Computed values

With transition-state theory on ωB97M-V//r²SCAN+rVV10, we obtain for trimethylaluminium adsorbed on a full inhibitor layer of aniline (bound by aniline + OH* → C6H6N* + H2O; 4.5 per nm²) on a-Al2O3 with an OH site density of 7.2 sites/nm² (1.11 nm² supercell, gas pressure 10 Pa) (remark: not checked against measurements; one patch of a glass that a learned potential made; the slab has a lower form; with estimated vibrations) a log10 of the equilibrium fractional coverage of the molecular (non-dissociated) precursor state at 250 °C, ignoring its reactions of -12.0.
Calculations on the gas-phase reaction AsH2(NEtMe) → AsH2(NHMe) + C2H4 with r²SCAN-D4//PBE0-D3(BJ) (remark: not checked against measurements) yield a one-step enthalpic barrier at 298 K of 253.8 kJ mol⁻¹.
Calculations on an O atom (bonded to 2 In and 1 Ga; 2.35 Å from the defect) at interstitial H (charge -1; as a hydroxyl; nearest metals In at 2.6 Å, In at 2.6 Å, Ga at 2.7 Å, Zn at 2.8 Å and In at 3.1 Å) in amorphous oxide with a metal composition of In:Ga:Zn = 3:1:2 with LAK on r²SCAN geometries (remark: such values missed their lab check; a learned potential made the glass; it may ionize in a larger cell; metals trap two of the electrons, and in HSE06 such forms are almost never as stable as charge +1) yield a ¹⁷O quadrupole coupling constant (C_Q) of 4.47 MHz.
Calculations on HfCl4 adsorbed on a full inhibitor layer of ethanol (bound by EtOH → C2H5O* + ½ H2; 6.7 per nm²) on bare tungsten(110) (surface cell area 1.48 nm²) with rev-vdW-DF2//r²SCAN+rVV10 (remark: not checked against measurements) yield a non-dissociative adsorption energy (negative if bound) of -0.38 eV.
Calculations on an O atom (bonded to H and C, and to Al of the surface) of intact adsorbed EtOH on clean (10-10) surface of AlN (adsorption density 1.08 nm⁻²) with HSE06 ΔSCF on r²SCAN+rVV10 geometries (remark: not checked against measurements; at best metastable, as a reacted form is lower) yield a core-level O 1s binding-energy shift (relative to O bonded to H and C in gaseous EtOH) of 0.88 eV.
Calculations on the reaction [C5H7O2]* + HfCp2Cl2 → Cl* + [C5H7O2]Hf(C5H5)2Cl (HfCp2Cl2 = dichlorobis(cyclopentadienyl)hafnium) at a full inhibitor layer of acetylacetone (enol) (bound by Hacac + NH2* → C5H7O2* + NH3; 3.4 per nm²), less one molecule per cell, on a-Si3N4 with 4.3 NH2/nm² and 4.3 NH/nm² (1.16 nm² supercell, gas pressure 10 Pa) with transition-state theory on optB88-vdW//r²SCAN+rVV10 (remark: not checked against measurements; a higher saddle may lie on the way; a spectator ligand has slipped on or left its metal; from a constrained structure, not a true saddle; its edge-sharing tetrahedra may be unusually reactive; one patch of a glass that a learned potential made; the slab has a lower form; with estimated vibrations) yield a log10(net TOF / s⁻¹) at 150 °C, without competing reactions of -32.9, a log10(net TOF / s⁻¹) at 250 °C, without competing reactions of -26.7 and a log10(net TOF / s⁻¹) at 350 °C, without competing reactions of -22.8.
Calculations on the aqueous equilibrium [CrO2F3]⁻ + HF ⇌ [CrOF4(OH)]⁻ with ωB97M-V/SMD//B3LYP-D4 with 12 explicit outer waters plus a DLPNO-CCSD(T) correction found without them (remark: not checked against measurements, and ωB97M-V/SMD's mean absolute error on binding constants is 1.8 log units; a large T1 diagnostic; a relaxation didn't converge; a species often fell apart among outer waters) yield a logarithmic equilibrium constant log K at 25 °C of -26.0.
With PBEsol, we obtain for layered hexagonal (held flat) GaN with La on 16.7% of the cation sites (stress-free, one quasi-random Ga40La8N48 cell) (remark: not checked against measurements) a total energy difference with respect to the wurtzite phase of 373.1 meV per formula unit.
Calculations on the formation of the loosely bound complex SnCl3(OH2)⁻ and a free Cl atom by DEA to SnCl4(OH2) in the gas phase with ωB97M-V//ωB97X-D3(BJ) (remark: not checked against measurements) yield a thermochemical reaction threshold ΔE(0 K) of -0.64 eV.
Calculations on HCl adsorbed on Al-terminated γ-TiAl(110) with rev-vdW-DF2 (remark: this method missed its lab check) yield an adsorption energy (negative values indicate binding) of -0.25 eV.
With PBE0-D3(BJ)//ωB97X-D3(BJ), we obtain for the fragmentation of an isolated HfCl3(NH3) molecule into HfCl3⁻ and NH3 upon electron attachment (remark: not checked against measurements) a thermochemical reaction threshold ΔE(0 K) of -0.18 eV.
Calculations on an F atom (in C4F6; bonded to C; F-C 1.31 Å; one of 3 alike) of reacted hexafluorobutadiene (turned into C5H3F6 (with CH3 from the slab, on Si)) on α-cristobalite SiO2(101) with 2.4 OSiMe3 and 2.4 OH per nm² (coverage 0.61 per nm²) with PBEsol ΔSCF on r²SCAN+rVV10 geometries (remark: not checked against measurements; one of several forms of this termination; other products may be lower) yield a F 1s core-electron binding energy shift (ΔCEBE) from F attached to C by a bond of 1.31 Å in gaseous C4F6 of -1.74 eV.
Calculations on gaseous Ti(C5Me5)(OMe) (name: methoxo(pentamethylcyclopentadienyl)titanium) with ωB97M-V without VV10//ωB97X-D3(BJ) (remark: not checked against measurements) yield an average static electronic dipole polarizability of 25.7 Å³.
With RPBE at r²SCAN's lattice, we obtain for interstitial H next to interstitial O in 4H-SiC (P63mc) (4H polytype, charge +1, Cs symmetry, local vibrational mode: the 3rd highest of 7, mainly a stretch of C-O) a harmonic frequency ω of 1134 cm-1.
Calculations on the reaction Si-N + NH3 → Si-NH2 + H-N of one molecule with one Si-N bond in Si36N22C28H54 model of a-SiCN:H at 39 at% H (single reaction site chosen for low E_product, 1.79 Å bond, first shell of attacked Si: 4 N, of leaving N: 3 Si, θ at N = 112° and 127° relative to the bond) with transition-state theory on r²SCAN+rVV10 (remark: not checked against measurements; the glass is a bond-switching model; may be several orders of magnitude too high; no tunnelling or back reaction) yield a decadic logarithm of the rate coefficient in s⁻¹ for a molecule in the site neighbouring the bond at 25 °C of -47.5 and a log10 of the reaction rate per bond in s⁻¹ at 25 °C, in equilibrium with the gas at 1 bar of -47.6.
Calculations on tellurium-doped 4H-SiC (P6_3mc) containing 3.0×10²¹ cm⁻³ of substitutional Te_C (6.25% of that sublattice) (ordered neutral h-site dopants, 4 Si neighbors, undoped-host lattice (r2SCAN), site sym. 3m, w/o SOC) with TASK on r²SCAN geometries (remark: not checked against measurements; another form is close in energy, and other methods may prefer it; the valence band edge is ill-defined) yield a theoretical mean energy of the lowest impurity band in the gap (above the valence band edge) of 0.31 eV, a theoretical bottom of the lowest impurity band in the gap (above the valence band edge) of -0.70 eV, a theoretical top of the lowest impurity band in the gap (above the valence band edge) of 1.13 eV, a filling of the lowest impurity band in the gap of 100 %, a share on Te of the lowest impurity band in the gap of 37 % and a share on Te's neighbors of the lowest impurity band in the gap of 17 %.
Calculations on a single molybdenum adatom on the (111) surface of rhodium with quarter-monolayer chlorine coverage with PBEsol (remark: the same calculation in r2SCAN+rVV10 missed its lab check on metal adatoms; the adatom is metastable, as it's lower once it enters or rearranges the surface; the added element's arrangement is assumed) yield an adsorption energy referenced to the isolated gas-phase atom (negative if bound) of -6.360 eV.
Calculations on thermal ALD of RuSi on Ru/Si-terminated CsCl-type RuSi(110) from Ru(acac)3, then SiH2I2 (doses: 10 Pa for 2 s then 100 Pa for 10 s, with 5 s purges, acac: acetylacetonate) with a mean-field microkinetic model on r²SCAN+rVV10//rev-vdW-DF2 (worse than guessing on published processes) (remark: this model missed its lab check; the model has no sink for the precursor's carbon, so any that stays limits growth; saturation is unsure, as dense layers rebuild the surface; no growth of RuSi, with solid SiO2 favoured; that may be false, as this functional puts deposition too far uphill; not yet steady) yield a net Ru gain per ALD cycle at a substrate temperature of 400 °C of 0.0073 atoms/nm² and a net Si gain per ALD cycle at a substrate temperature of 400 °C of 0.011 atoms/nm².
Calculations on the elementary step CH3NH* + * → CH3* + NH* on Si-terminated TiSi2(111) in the C54 phase with harmonic transition-state theory on r²SCAN+rVV10//rev-vdW-DF2 (remark: the same calculation in rev-vdW-DF2 missed its lab check on barriers) yield a base-10 logarithm of the forward reaction rate constant in s⁻¹ at 200 °C of -6.5, a base-10 logarithm of the forward reaction rate constant in s⁻¹ at 300 °C of -3.0 and a base-10 logarithm of the forward reaction rate constant in s⁻¹ at 400 °C of -0.5.
Calculations on the aqueous reaction of [Cu(C3H4N2)(H2O)2]⁺ with C3H4N2 to form [Cu(C3H4N2)2]⁺ and 2 H2O (ligand, in any protonation state: imidazole) with LC-ωPBE-D3(BJ)/SMD//B3LYP-D4 with no outer waters (remark: the same calculation in ωB97M-V/SMD missed its lab check; the method's mean absolute error on like measurements is 8.8 log units) yield a log K for binding at 25 °C of 9.1.
With r²SCAN+rVV10, we obtain for a freestanding rutile-type SnO2 (P42/mnm) nanosheet with (001) faces and a thickness of 11 cation layers (zero adsorbate coverage) (remark: not checked against measurements) a surface stress f along the 4.75 Å cell axis (f > 0 for tension) of 2.76 N/m, a surface stress τ transverse to the 4.75 Å unit-cell edge (τ > 0 tensile) of 2.75 N/m and a surface shear stress magnitude along the 4.75 Å cell vector of 4.33 N/m.
With rev-vdW-DF2, we obtain for the reaction Ni(Me-amd)2(g) → Ni(s) + 2 CH3NC(CH3)NCH2(g) + H2(g) (Me-amd: N,N'-dimethylacetamidinate) (remark: this method missed its lab check, putting depositions too far uphill) a ΔEel for the reaction of 1.84 eV, a ΔrG at 200 °C, pi = 1 bar for every gas of 0.12 eV, a ΔrG at 300 °C, pi = 1 bar for every gas of -0.17 eV and a ΔrG at 400 °C, pi = 1 bar for every gas of -0.46 eV.
With vdW-DF2, we obtain for SnCl4 adsorbed on bare Ru(0001) (coverage 0.99 per nm², reacted: split into Sn (on Ru) and 4 × Cl (on Ru), 4 Sn-Cl bonds opened) a shortest Sn(adsorbate)-Ru(surface) bond length of 2.74 Å.
Calculations on Y at the Ga position (Y_Ga) in corundum-type Ga2O3 with r²SCAN with HSE06 band edges yield an upper limit of the stable charge-state range of 1 e and a lowest stable charge state of 0.00 e.